Calculated properties

hydroxylated rutile SnO₂(110) (4.7 terminal OH nm⁻², 4.7 bridging OH nm⁻²), reaction O-Ga(NMe2)2* + H2O → O-Ga(NMe2)(OH)* + HNMe2 (co-reactant's ligand exchange; following O-H* + Ga(NMe2)3 → O-Ga(NMe2)2* + HNMe2; the grafted Ga is bonded to one O and one OH of the surface), 1.29 nm² slab cell | HSE06-D3(BJ)//r²SCAN+rVV10 (remark: r2SCAN+rVV10 missed its lab check on barriers; a barrierless path may exist; other bonds change too; sensitive to the slab's thickness; the reference surface relaxed to a lower form; the starting surface has a lower form; the surface rearranged as it relaxed) | transition-state energy relative to the separated reactants: 0.21 eV
AlF₃, recoiling Al atom, α-AlF₃ structure, struck atom bonded to 6 F, 176-atom cell, T = 0 K, recoil along [1 -0.81 -0.19 0.09] (four-index hexagonal axes), 38° off the nearest bond vector, passing 1.0 Å from the F atom 3.4 Å ahead, one 42.8 eV recoil run | PBEsol on r²SCAN geometries (remark: not checked against measurements) | max. PE over trajectory frames (perfect lattice taken as zero): 27.83 eV
reaction Co(EtCp)2* + O* → Co(cyclo[C(CHCH3)CHCHCHCH])(EtCp)* + OH* on Co(0001) | harmonic transition-state theory on r²SCAN+rVV10//rev-vdW-DF2 (remark: the same calculation in rev-vdW-DF2 missed its lab check on barriers; its magnetic state may differ from rev-vdW-DF2's; an adsorbate's ring lies on the surface, and has nearly left its metal; no saddle, and the path may rise further) | log10(k_rev/s⁻¹) at 300 °C, per site at unit coverages: -0.8
rock-salt MgO, nitrogen incorporated on the oxygen sublattice next to nitrogen incorporated on the oxygen sublattice (N_O–N_O), charge +3, C2v symmetry, atom: the other of the defect's two N, with 1 N and 4 Mg as neighbours | DFT-r2SCAN | maximum eigenvalue of the atom's 3×3 on-site Hessian block (all other atoms frozen): 85.7 eV/Å² | second-largest eigenvalue of the single-atom Hessian (all other atoms frozen): 19.6 eV/Å² | smallest eigenvalue of the on-site force-constant matrix with all other atoms held fixed: 6.12 eV/Å²
the reaction SiH2I2* → SiHI2* + H* on Co/Si-terminated CoSi(100) precovered with 3.2 Me-amd per nm², 1.56 nm² cell, Me-amd: N,N'-dimethylacetamidinate | RPBE//rev-vdW-DF2 (remark: it may split as it lands; the layer has a lower arrangement that the search missed; the barrier may be too low, as DFT didn't follow the whole path; the reactant is unbound in this method, so this means little) | barrier height from the adsorbed reactant to the transition state: 2.13 eV
clean TiN(100) slab, surface Ti atom (bonded to 5 N, and to O of the adsorbate; 0.3 Å above the adsorbate-free surface's top heavy atom) beside intact adsorbed MoOCl4, surface coverage 0.86 nm⁻² | r²SCAN ΔSCF on r²SCAN+rVV10 geometries (remark: its lab check passed, but had no case like this; partly dissociated, with a bond stretched by over 18%; may be in another magnetic state; its calibration, in a metal, may not carry over; may include a change of magnetic state) | Ti 2p3/2 BE (vs. E_F, one-point calibration to experiment): 454.64 eV
monoclinic ZrO₂ (P2₁/c, #14), nitrogen incorporated on the oxygen sublattice next to hafnium incorporated on the zirconium sublattice (N_O–Hf_Zr), charge -1, on the O site with 4 Zr at 2.15 to 2.27 Å, atom: O with 2 Zr at 2.05 to 2.14 Å and 1 Hf at 2.11 Å, 2.1 Å from the defect | r²SCAN ΔSCF (remark: such values missed their lab check) | O 1s BE shift referenced to the same crystallographic site in the pristine host: -0.29 eV | O 1s core-level shift with respect to the site-averaged pristine bulk value: -0.52 eV | initial-state term of ΔE_B(O 1s) (defective minus perfect crystal, same site): -0.31 eV | final-state relaxation contribution to the O 1s BE shift from the perfect-lattice value at the same site: 0.02 eV
OsAl (Pm-3m, #221), free-standing 0.85 nm thick (110) film, 4 atomic layers thick, [001] transport at 300 K, states projected onto atom-centered spheres | DFT-r2SCAN | ballistic conductance projected onto layer 1 from the top (Al + Os), normalized to the total: 25.5 % | ballistic conductance projected onto layer 2 from the top (Al + Os), normalized to the total: 24.5 %
the gas-phase protolysis Sc(MeCp)3 + CH3OH → Sc(CH3O)(MeCp)2 + MeCpH, MeCpH: 1-methylcyclopentadiene | PW6B95-D3(BJ)//ωB97X-D3(BJ) (remark: the same calculation in ωB97M-V missed its lab check on transition metals' reaction enthalpies) | Δ_rH(298 K): -33.6 kJ mol⁻¹
gas-phase DEA pathway of Fe(CO)₃(PH₃) with Fe(CO)₃⁻ as the ionic fragment and PH₃ as the neutral fragment | CCSD(T)//ωB97X-D3(BJ) (remark: not checked against measurements; some of this molecule's thresholds have a large triples correction; a ground state's spin is unsure; spin-contaminated) | thermodynamic energy threshold E_thr at 0 K: -0.37 eV
amorphous In-Ga-O with In:Ga = 3:1, O atom (bonded to 3 In; 3.00 Å from the defect) at an O vacancy with one H 2.3 Å away (charge -1; as H on metal; the missing O was bonded to 3 In; the metals nearest to the vacant site are In at 1.3 Å, In at 2.0 Å, In at 2.5 Å, In at 3.7 Å and In at 3.8 Å) | HSE06 on r²SCAN geometries (remark: such values missed their lab check; a learned potential made the glass; the structure isn't a minimum in HSE06; it may ionize in a larger cell; metals trap two of the electrons, and in HSE06 such forms are almost never as stable as charge +1) | ¹⁷O quadrupole coupling constant (C_Q): 5.96 MHz
the aqueous oxidation of the Ge-Ge bond of GeH(OH)2-GeH3 (a cluster model of germanium) by H2O2 with NH3, 3 further explicit waters, etchant at 1 mol/L, its parts already together, multistep oxidation | ωB97M-V/SMD//B3LYP-D4 (remark: this method missed its lab check; ωB97M-V's barriers for Ge and SiGe are far above those from measured etch rates) | gas-phase electronic term ΔE‡_gas of the Gibbs energy of activation at 25 °C: 1.9 kJ mol⁻¹ | ΔΔG‡_solv (continuum model, 25 °C): 36.1 kJ mol⁻¹ | ΔZPE term of the free-energy barrier ΔG‡ at 25 °C: 10.2 kJ mol⁻¹ | thermal enthalpy part of the Gibbs energy barrier at 25 °C: -3.5 kJ mol⁻¹ | contribution of the entropy of activation to ΔG‡ at 25 °C (−TΔS‡): 64.8 kJ mol⁻¹
single interstitial Ru atom in a-TiSi₂O₆, mean of per-cell minimum-energy sites | DD-PBE0 on r²SCAN geometries (remark: not checked against measurements; a learned potential made the glass; charge or spin leaves the guest in some cells) | charge-state transition level (+2/+1) referenced to the VBM: 3.88 eV | charge-state transition level (+1/0) referenced to the VBM: 5.17 eV
amorphous In-Ga-O with In:Ga = 1:2, O atom (bonded to 1 In and 2 Ga; 3.69 Å from the defect) at interstitial H (charge +1; as a hydroxyl; nearest metals Ga at 2.6 Å, Ga at 2.6 Å, Ga at 2.7 Å, Ga at 3.1 Å and In at 3.3 Å) | DFT-r2SCAN (remark: such values missed their lab check; a learned potential made the glass; includes a lasting rearrangement of the glass) | ¹⁷O quadrupole coupling constant (C_Q): 4.93 MHz | electric field gradient asymmetry parameter: 0.21
monoclinic HfO₂(010) sandwiched between W(110) electrodes with 5.6 additional O atoms/nm², W atom (bonded to 1 H at 1.90 Å, 1 O at 2.30 Å and 7 W at 2.63 to 3.12 Å; bonded to the added H; in the electrode's outer plane) at interstitial H (1.3 Å outside the electrode's outer plane) in a stack | r²SCAN ΔSCF (remark: atoms' shifts narrowly missed their lab check; one small model of the interface) | W 4f binding energy shift with respect to the same atom without the defect: 0.13 eV
formation of surface-bound Al(CH₃)₂ and acac fragments from Al(acac)(CH₃)₂ adsorbed on the Al/Ru-terminated (110) facet of RuAl, acac: acetylacetonate | r²SCAN+rVV10//rev-vdW-DF2 (remark: the same calculation in rev-vdW-DF2 missed its lab check; the slab's lower magnetic state isn't used) | barrier height from the adsorbed reactant to the transition state: 1.31 eV | saddle-point energy with respect to the gaseous reactant: -1.37 eV